[BEEF-vdW on rescaled rev-vdW-DF2 geometries] Zn-substituted TiSi(210) (one Si replaced in the terminating Si/Ti plane), axes b < c < a (remark: the same calculation in rev-vdW-DF2 missed its lab check on pure metals): formation energy of substitutional Zn on the Si site (referenced to the elemental solids) = 1.45 eV, segregation energy ΔE_seg referenced to a like site 5.0 Å beneath the surface (negative values favour this site) = 0.18 eV
[HSE06 (relaxed in HSE06)] vacant O site in amorphous InGaZnO4 (3 K/ps quench), 31 sampled sites that can trap electrons, Fermi level at the conduction band minimum (remark: a learned potential made the glass; not checked against measurements): percentage of sites with q = +2 as the lowest-energy charge state = 65 %, percentage of sites with q = 0 as the lowest-energy charge state = 35 %
[RPBE] cluster of 5 Pd atoms on the bare ZrN(100) surface, unreacted with the surface (remark: the same calculation in r2SCAN+rVV10 missed its lab check; the program warned about an electronic state): ΔE(upright or heaped − flat-lying) = -0.36 eV
[r2SCAN on r2SCAN+rVV10 geometries] NH2-, OH- and NH-terminated amorphous Si2N2O (1.7, 3.4 and 3.4 per nm², respectively), surface N atom (bonded to 2 H and 2 Si; donating an H bond to Br, donating an H bond to N; 2.1 Å below the adsorbate-free surface's top heavy atom) beside reacted HBr (split into Br (with no bond to the surface) and H (on N)), coverage 0.85 per nm² (remark: one small patch, and a learned potential made the glass; the surface is metastable, as it has a lower form; other products may be lower): Bader charge on N in the ground state = -1.86 e, Bader charge of N with the core hole (hole charge included) = -1.56 e
[r2SCAN+rVV10//rev-vdW-DF2] CH3CH2CHC* → CH3CHCHC* + H* on the Al-terminated Ni2Al3(10-11) surface (remark: the same calculation in rev-vdW-DF2 missed its lab check): energy barrier for the surface reaction from the adsorbed initial state = 1.05 eV
[LAK on r2SCAN geometries] a-Ga-Zn-O (cation ratio Ga:Zn = 1:2), O atom (bonded to 1 Ga and 3 Zn; 3.78 Å from the defect) at an O vacancy (charge 0; the missing O was bonded to 1 Ga and 3 Zn; nearest metals Ga at 1.4 Å, Zn at 2.0 Å, Zn at 2.4 Å, Zn at 2.5 Å and Ga at 3.4 Å) (remark: such values missed their lab check; a learned potential made the glass; includes a lasting rearrangement of the glass): C_Q (e²qQ/h) of ¹⁷O = -1.77 MHz
[transition-state theory on rev-vdW-DF2//r2SCAN+rVV10] amorphous SiO2 terminated with free OH groups at 1.4 per nm², etch step (*O)SiF3 + H2O(g) → *OH + SiF3(OH)(g) (H2O breaking the last Si-O back bond; once the site has reacted with 2 HF), at the Si that starts bonded to F at 1.56, F at 1.57, F at 1.58 and O at 1.59 Å, whose 1.59 Å bond breaks, 1.45 nm² cell (remark: r2SCAN+rVV10 missed its lab check on barriers; a higher saddle may lie on the way; one patch of a glass that a learned potential made; one site of one small amorphous model; the surface is metastable, as it has a lower form): log10 of the reaction rate per free site in s⁻¹ from the gas phase at 1 Torr and 25 °C = -5.2, log10 of the reaction rate per free site in s⁻¹ from the gas phase at 1 Torr and 250 °C = -2.4, log10 of the reaction rate per free site in s⁻¹ from the gas phase at 1 Torr and 600 °C = -0.8, log₁₀ of the surface reaction rate constant k (s⁻¹) from the adsorbed state at 25 °C = -2.8, log₁₀ of the surface reaction rate constant k (s⁻¹) from the adsorbed state at 250 °C = 3.4, log₁₀ of the surface reaction rate constant k (s⁻¹) from the adsorbed state at 600 °C = 6.6
[harmonic transition-state theory on rev-vdW-DF2] elementary step RhH(PF3)4* → Rh(PF3)4* + H* on O-covered Rh(111) with 7.6 preadsorbed O atoms per nm², 1.57 nm² cell (remark: this method missed its lab check on clean surfaces' barriers; an adsorbed state may be short-lived; it may split as it lands; the layer has a lower arrangement that the search missed; the search may have missed a lower arrangement of the layer; may be too fast, as any rise to the separated fragments isn't counted): log10(kf/s⁻¹) at 200 °C = 2.7, log10(kf/s⁻¹) at 300 °C = 4.3, log10(kf/s⁻¹) at 400 °C = 5.4
[HSE06] theta-Al2O3 (space group C2/m), Zn on Al's site next to a vacancy of Al, in the lowest form on its migration path (remark: the pair may not be bound; a rival form or path lies close; not checked against measurements): lowest diagonal component of the elastic dipole tensor in its principal axes, for charge state -4 and a Fermi level at the valence band edge (positive if it swells the crystal) = -4.9 eV, P2 (principal elastic dipole components ordered P1 ≤ P2 ≤ P3, positive = expansive), q = -4, EF = E_VBM = 9.6 eV, largest principal elastic dipole component, q = -4, Fermi level referenced to and set at the VBM (positive sign for lattice dilation) = 20.6 eV
[PBEsol] single Co adatom on monolayer h-BN under 1.5% of biaxial tension (remark: the same calculation in r2SCAN+rVV10 missed its lab check on barriers; a closer site of lower spin may have been missed): minimum activation energy for surface diffusion by hopping = 0.281 eV
[HISS] ordered Hf0.5Zr0.5O2 (space group Pc), V_O–V_O, on the O site with 2 Hf + 2 Zr neighbours at a mean 2.19 Å and the O site with 2 Hf + 2 Zr neighbours at a mean 2.19 Å, net spin 1 μB at charge +1 and 0 μB at charge 0, in a metastable form at charge +1 (remark: such values missed their lab check): luminescence band width at 0 K for capture of an electron by the defect with charge +1 = 0.46 eV
[r2SCAN+rVV10] bare Ta(110) surface, reaction Cl* + SiH3* → SiH3Cl (ligand's removal by a reducing agent's fragment; following SiH3Cl → SiH3* + Cl*; the grafted Si is bonded to four Ta of the surface), 1.23 nm² cell (remark: not checked against measurements): ΔE_rxn (separated products) = 4.18 eV